{"formula": "first intermediate in the aqueous cleavage of the In-O bond of In(OH)2(H2O)-OIn(OH)2(H2O) (a cluster model of In2O3) by oxalic acid", "case": "3 further explicit waters, etchant at 1 mol/L, a path on which the metal first binds the new group; at this point: with the bond whole and a new group other than water on the metal", "xc": "B3LYP-D4/C-PCM", "interatomic distance r(In-O) for the bond to the departing group [Å]": 2.191}
{"formula": "gas-phase dissociative ionization e⁻ + AlH(NMe3) → Al(NMe3)⁺ + H + 2 e⁻", "xc": "ωB97M-V//ωB97X-D3(BJ)", "remark": "not checked against measurements", "0 K thermochemical limit for the reaction [eV]": 7.62}
{"formula": "the transition state of the gas-phase reaction Mo(MeCp)(CO)2(NO) + Si(NH2)4 → Mo(NH2)(CO)2(NO) + Si(NH2)3(cyclo[C(CH3)CHCHCHCH])", "case": "singlet path, step 2 of 2; second reactant: a molecular model of an amino group; surface modeled: silicon nitride", "xc": "ωB97X-D3(BJ)", "remark": "another of the model's groups binds in the highest saddle, which may lie too low", "length of the Mo–C bond that is cleaved in the reaction [Å]": 2.44, "Mayer bond order for the molybdenum–carbon bond that undergoes cleavage in the reaction": 0.80, "length of the Si–N bond that is cleaved in the reaction [Å]": 2.95, "Mayer bond order for the silicon–nitrogen bond that undergoes cleavage in the reaction": 0.09, "Mo–N separation for the bond created by the reaction [Å]": 2.14, "MBO(Mo–N) for the bond formed during the reaction": 0.72}
{"formula": "NH2/NH-terminated amorphous Si3N4 (4.3 NH2/nm², 4.3 NH/nm²)", "case": "tricarbonyl(2,3-dimethylbutadiene)ruthenium adsorbed on a full inhibitor layer of acetic acid (bound by AcOH + NH2* → C2H3O2* + NH3; 4.3 per nm²), A = 1.16 nm², P = 10 Pa", "xc": "transition-state theory on ωB97M-V//r2SCAN+rVV10", "remark": "not checked against measurements; one patch of a glass that a learned potential made; the slab has a lower form; with estimated vibrations", "log10(θ) at adsorption-desorption equilibrium for the intact molecule, 250 °C, reactions ignored": -7.7}
{"formula": "La-substituted polar orthorhombic ZrO2 with La on 6.25% of cation sites and 1.56% of the O sites vacant to compensate it", "case": "(001) film, -2% epitaxial strain, one Zr30La2O63 SQS supercell", "xc": "r2SCAN+rVV10", "remark": "not checked against measurements", "a-axis lattice constant [Å]": 5.194, "b-axis lattice parameter [Å]": 4.985, "c-axis length [Å]": 5.200}
{"formula": "oxygen vacancy near the a-Al2O3/a-InGaZn4O7 interface", "case": "a-Al2O3 side, 3.9 Å from interface 2, site with 4 Al nearest neighbors", "xc": "DFT-r2SCAN", "remark": "one site in one model; one charge is only metastable; a nearby site is lower; a lower state of another sort isn't counted; a lower structure may be missing; the same calculation in HSE06 missed its lab check", "Et − Ev (+2/+1), a-InGaZn4O7 [eV]": 3.22}
{"formula": "elementary step CCHCHC(CH)CHC* + * → CCHCHCCHC* + CH* on Ru(0001)", "xc": "rev-vdW-DF2", "breaking C–C bond length in the transition state [Å]": 1.93, "ν_imag of the transition state (magnitude, slab frozen) [1/cm]": 379, "net Bader charge of the adsorbate at the transition state [e]": -1.43, "change in forward activation energy on including zero-point energy [eV]": -0.03}
{"formula": "NH2 on clean Al(111)", "case": "0.91 intact molecules per nm²", "xc": "r2SCAN+rVV10", "remark": "this method missed its lab check", "adsorption energy, negative when adsorption is favourable [eV]": -3.11}
{"formula": "h-BN", "sg": "P63/mmc", "case": "interstitial Co", "xc": "DD-RSH-CAM", "remark": "a lower state may be missing; this method missed its lab check", "upper limit of the stable charge-state range [e]": 2, "lower end of the stable charge-state range [e]": -1}
{"formula": "zinc blende Si0.5Ge0.5", "sg": "F-43m, cubic", "case": "copper-on-silicon substitution, an ordered alloy, charge -2, spin 1/2, about Cs symmetry, nucleus: Cu with 4 Ge at 2.32 to 2.36 Å, part of the defect, 2.36 Å from the atom with the most spin", "xc": "DD-PBE0 on HSE06 geometries", "remark": "transition-metal guests' couplings missed their lab check; the orbital term is left out, and may be large", "⁶³Cu anisotropic hyperfine constant b (A∥ = a + 2b) [MHz]": 47.2}
{"formula": "Mg2Cu", "sg": "Fddd, orthorhombic", "case": "r²SCAN geometry, a < b < c setting", "xc": "LAK + Boltzmann transport with a constant mean free path", "remark": "the same calculation in r2SCAN missed its lab check", "low-field Hall coefficient R0 for H ∥ a at T = 295 K [×10⁻¹⁰ m³/C]": 1.23, "initial slope dρ_H/dB of the ordinary Hall resistivity for B ∥ b at 295 K (negative if electron-like) [×10⁻¹⁰ m³/C]": 1.53, "normal Hall coefficient at 295 K in a weak magnetic field parallel to c (negative for n-type conduction) [×10⁻¹⁰ m³/C]": -3.88, "low-field ordinary Hall constant at 295 K, averaged over field directions (positive if hole-like) [×10⁻¹⁰ m³/C]": -0.371}
{"formula": "CHCCHCO_ads → CCCHCO_ads + H_ads on silicon-terminated CoSi2(111)", "xc": "rev-vdW-DF2", "TS C···H distance (bond cleavage) [Å]": 1.52, "ν_imag of the transition state (magnitude, slab frozen) [1/cm]": 947, "net Bader charge of the adsorbate at the transition state [e]": -1.74, "change in forward activation energy on including zero-point energy [eV]": -0.17}
{"formula": "wurtzite AlN with Mg on 25% of the cation sites and Ge on 25% of the cation sites", "case": "stress-free, one quasi-random Al24Mg12Ge12N48 cell", "xc": "DFT-HSE06", "remark": "this method missed its lab check", "calculated Eg (counting any defect levels) [eV]": 3.13}
{"formula": "unsupported (001) nanosheet comprising 4 cationic layers of m-HfO2 (P21/c)", "case": "H2O coverage of 2 per 26 Å² on each side", "xc": "HSE06 on r2SCAN+rVV10 geometries", "remark": "the same calculation in r2SCAN+rVV10 missed its lab check", "surface energy per unit area (mean of both faces, relative to the crystal and free H2O at 0 K) [J/m²]": 0.03, "average adsorption energy E_ads per H2O molecule, referenced to the clean slab (negative if favourable) [eV]": -1.279}
{"formula": "H2S adsorbed on α-cristobalite SiO2(101) with 4.9 single silanols per nm²", "case": "coverage 0.61 per nm², intact", "xc": "RPA@PBEsol//r2SCAN+rVV10", "remark": "the same calculation in CCSD(T)-corrected RPA+rSE missed its lab check", "adsorption energy, negative when adsorption is favourable [eV]": -0.31}
{"formula": "interstitial Zn atom in a-SiO2 with an OH:Si ratio of 1:6", "case": "charge state +1, EF at midgap, averaged over the lowest-energy site of each cell", "xc": "HSE06 on r2SCAN geometries", "remark": "not checked against measurements; the glass is a bond-switching model", "dissolution energy with respect to a free Zn atom [eV]": 0.17}
{"formula": "nitrogen substituting for oxygen in amorphous indium gallium oxide with In:Ga = 1:1", "case": "site: O, original bond lengths: O–Ga 1.98 and 2.04 Å, O–In 2.16 and 2.54 Å", "xc": "DFT-HSE06", "remark": "a learned potential made the glass; not checked against measurements, and a related check on crystals missed; a single hole may be bound too weakly; one site in one model", "transition level ε(+1/0) measured down from the CBM [eV]": 0.45, "transition level ε(0/-1) measured down from the CBM [eV]": 1.15, "transition level ε(+1/0) measured from the VBM [eV]": 2.10, "transition level ε(0/-1) measured from the VBM [eV]": 1.40}
{"formula": "bare Cu(111) surface", "case": "reaction Cu(hfac)2 → Cu(hfac)* + hfac* (Cu(hfac)2 = bis(hexafluoroacetylacetonato)copper), A = 1.48 nm², P = 10 Pa", "xc": "transition-state theory on rev-vdW-DF2//r2SCAN+rVV10", "remark": "this method missed its lab check on sticking probabilities; a lower, reacted state exists; the adsorbed molecule has a nearly broken bond", "activation energy of the reaction from the adsorbed state, from the local Arrhenius slope at 250 °C [eV]": 0.03, "log10(k/s⁻¹) from the adsorbed state at 250 °C": 11.5, "log10 of the forward rate per site in s⁻¹ at 250 °C, ignoring the reverse reaction": 4.0}
{"formula": "CH3C(CH2)CH3 adsorbed on the Mo (110) facet", "xc": "r2SCAN+rVV10//rev-vdW-DF2", "remark": "the same calculation in rev-vdW-DF2 missed its lab check on binding energies", "Gibbs adsorption energy within the harmonic approximation at 200 °C and 10 Pa [eV]": -0.55, "Gibbs adsorption energy within the harmonic approximation at 300 °C and 10 Pa [eV]": -0.28, "Gibbs adsorption energy within the harmonic approximation at 400 °C and 10 Pa [eV]": 0.00}
{"formula": "reaction Mo(N(CH3)2)2(NH2)* → Mo(N(CH3)2)2* + NH2* on Mo/N-terminated β-Mo2N(001)", "xc": "harmonic transition-state theory on rev-vdW-DF2", "remark": "this method missed its lab check on barriers", "log10(kf/s⁻¹) at 200 °C": 4.6, "log10(kf/s⁻¹) at 300 °C": 5.8, "log10(kf/s⁻¹) at 400 °C": 6.7, "log10 of the reverse rate constant in s⁻¹ at 300 °C, per site at unit coverages": 5.6}
{"formula": "gaseous CH3P(O)OH", "xc": "ωB97M-V//ωB97X-D3(BJ)", "remark": "not checked against measurements", "adiabatic IE [eV]": 7.46}
{"formula": "gas-phase reaction MoCl5(SMe2) → MoCl5 + Me2S", "xc": "a collision-limit estimate on ωB97M-V//PBE0-D3(BJ)", "remark": "not checked against measurements", "upper limit of log10 k∞ (k∞ in s⁻¹) at 200 °C": 9.6, "upper limit of log10 k∞ (k∞ in s⁻¹) at 300 °C": 11.1, "upper limit of log10 k∞ (k∞ in s⁻¹) at 400 °C": 12.1}
{"formula": "ZrNiP2", "sg": "P4/nmm, tetragonal", "case": "cell and coordinates from the r²SCAN meta-GGA", "xc": "DFT-r2SCAN", "Sharvin conductance per unit area through the (001) plane [×10¹⁵ S/m²]": 0.201, "Sharvin conductance per unit area through the (100) plane [×10¹⁵ S/m²]": 0.453, "Sharvin conductance per unit area through the (110) plane [×10¹⁵ S/m²]": 0.424, "Sharvin conductance per unit area through the (101) plane [×10¹⁵ S/m²]": 0.427, "Sharvin conductance per unit area through the (111) plane [×10¹⁵ S/m²]": 0.412}
{"formula": "Gd,Sc-codoped t-HfO2 (P42/nmc) with 6.25% Gd and 6.25% Sc on the cation sublattice and 3.12% of O sites vacant for charge compensation", "case": "fully relaxed Hf28Gd2Sc2O62 supercell, one special quasi-random structure", "xc": "DFT-r2SCAN", "remark": "the same calculation in r2SCAN+rVV10 missed its lab check; the tetragonal cell is distorted, and is tetragonal only on average", "energy relative to the polar orthorhombic Pca2_1 phase [meV per formula unit]": -6.0}
{"formula": "O vacancy plus added NH near the interface between amorphous Al2O3 and the amorphous In3GaZn2O8 beneath it", "case": "a-Al2O3 side of interface 1, d = 0.4 Å", "xc": "DFT-r2SCAN", "remark": "one site in one model; shallow levels aren't counted", "stable charge state q for any EF in the a-In3GaZn2O8 gap [e]": 0.00}
{"formula": "hexagonal GaN", "case": "antimony-on-nitrogen substitution, spin state with total moment 2 μB for defect charge +2 and 1 μB for defect charge +1", "xc": "HISS", "remark": "the spin is unsure; such barriers missed their lab check, and real ones can be far lower", "Marcus barrier for valence-band hole capture by the +1 charge state [eV]": 0.02}
{"formula": "the aqueous equilibrium [Fe(H2O)6]³⁺ + Cl⁻ ⇌ [FeCl(H2O)5]²⁺ + H2O", "xc": "LC-ωPBE-D3(BJ)/SMD//B3LYP-D4 with no outer waters", "remark": "the same calculation in ωB97M-V/SMD missed its lab check; the method's mean absolute error on like measurements is 8.8 log units", "log₁₀ K_bind (25 °C)": 15.4}
{"formula": "NiSi", "sg": "Pnma, orthorhombic", "case": "(100) surface, MnP-type structure, axes b < a < c, 15.3 Å slab, relaxed in the 1×1 cell, cut between atomic planes 0.87 Å apart, with Ni outermost on one side and Si on the other, on the side cut with Si outermost, for the Ni atom 1.79 Å below the outermost atom", "xc": "DFT-r2SCAN", "remark": "r2SCAN probably overstates the clean faces' magnetism", "out-of-plane displacement Δz from the bulk site (positive outward) [Å]": 0.04, "magnitude of the lateral shift from the unrelaxed bulk position [Å]": 0.05, "Bader charge [e]": -0.42, "minimum Ni-Si distance [Å]": 2.368}
{"formula": "clean Ge-terminated Si(001)-(2×1)", "case": "reaction P (second layer) + Ge (top layer) → P (top layer) + Ge (second layer) (direct exchange between the top two layers; the two bonded atoms swap places directly, with no adatom or vacancy to help), 2.36 nm² supercell", "xc": "RPBE//r2SCAN+rVV10", "remark": "not checked against measurements", "barrier height [eV]": 1.65, "reverse barrier [eV]": 1.67}
{"formula": "bare TiN(100)", "case": "reaction Hf(NMe2)4 → C8H23HfN4* + H* (by C-H scission, on the surface's metal atoms; Hf(NMe2)4 = tetrakis(dimethylamido)hafnium) at a full inhibitor layer of aniline (bound by aniline → C6H6N* + ½ H2; 4.5 per nm²), 1.78 nm² cell", "xc": "rev-vdW-DF2//r2SCAN+rVV10", "remark": "not checked against measurements; from a constrained structure, not a true saddle", "transition-state energy relative to the separated reactants [eV]": 3.01, "change in transition-state energy due to the inhibitor (inhibited − uninhibited, most favorable site on each) [eV]": 4.52}
{"formula": "amorphous In-Ga-Zn oxide (In:Ga:Zn = 3:1:1)", "case": "O atom (bonded to 4 In; 3.34 Å from the defect) at an O vacancy (charge 0; the missing O was bonded to 4 In; nearest metals In at 1.9 Å, In at 2.0 Å, In at 2.6 Å, In at 2.6 Å and In at 3.6 Å)", "xc": "DFT-r2SCAN", "remark": "not checked against measurements; a learned potential made the glass; with the core hole its sign may differ", "O 1s BE shift (initial state only) vs. mean O BE of the defect-free film [eV]": -0.05, "initial-state chemical shift of the O 1s XPS binding energy from the same atom's defect-free value [eV]": -0.08}
{"formula": "Ag", "sg": "Fm-3m, cubic", "case": "fluorine in an interstitial position", "xc": "DFT-r2SCAN", "Ω_rel (supercell size: 216 sites) [Å³]": 18.7, "distance from the point-defect atom to the closest silver atom [Å]": 2.32, "QTAIM charge of the F defect atom [e]": -0.77}